DFT results

## GeSc2SeTe3, sheet, biaxially strained in plane by +0.5%
rev-vdW-DF2 results
average nearest-neighbour interatomic distance: 2.789 Å
distance between the outermost atomic planes: 10.97 Å
shortest Te nearest-neighbour distance: 2.784 Å
largest Te–ligand distance in the first coordination shell: 3.033 Å